Computed values

When MgGaVO4 (Imma) is calculated with r2SCAN+U, the crystallographic density Dx is 4.82 g cm⁻³. When orthorhombic Y2TiO5 (Pnma) is calculated with DFT-r2SCAN, the average atomic basin volume of yttrium from Bader analysis is 12.4 Å³, the average atomic basin volume of titanium from Bader analysis is 7.6 Å³ and the average atomic basin volume of oxygen from Bader analysis is 14.9 Å³. When K2Ga2As2O7 (Imm2, orthorhombic) is calculated with r2SCAN shifted to the HSE06 gap, the long-wavelength refractive index is 1.68, the electronic contribution to the dielectric constant is 2.81, the index of refraction n for 589 nm light is 1.70, the optical birefringence (λ → ∞) is 0.046, the 589 nm birefringence is 0.051 and the Abbe's number is 34. When V6(P3O10)(P2O7)2 (P21/m, monoclinic) is calculated with r2SCAN+U, the vanadium 3d occupation number per atom is 3.3, the occupied V 3d band centre relative to EF is -1.22 eV, the phosphorus 3p occupation number per atom is 0.9, the occupied P 3p band centre relative to EF is -7.96 eV, the oxygen 2p occupation number per atom is 4.8 and the occupied O 2p band centre relative to EF is -5.85 eV. We ran DFT-r2SCAN on EuCuSn2 (Cmcm, orthorhombic) and found that its (ρλ)_max (worst transport axis) is 38.1 ×10⁻¹⁶ Ω m². When Cs2TiBr4 (I4/mmm, tetragonal) is calculated with r2SCAN+U+rVV10, the zz component of the Cs electric-field-gradient tensor in its principal axis system is -0.83 ×10²¹ V/m², the EFG asymmetry parameter η at the Cs site is 0.32, the abs(CQ) for Cs is 0.069 MHz, the highest nuclear quadrupole resonance frequency of cesium is 0.015 MHz, the zz component of the Ti electric-field-gradient tensor in its principal axis system is 3.83 ×10²¹ V/m² and the EFG asymmetry parameter η at the Ti site is 0.69. We ran r2SCAN+rVV10 on Y3Se4 (C2/m) and found that its V/N is 26.9 Å³/atom. We ran DFT-r2SCAN on TlZnInF6 (Imma, orthorhombic) and found that its energy separation ΔE to the next valence band is 0.52 eV.